Computed values

When As3 Be2 Ge2 P1 (C2) is calculated with r2SCAN meta-GGA, the incompressibility is 81 GPa.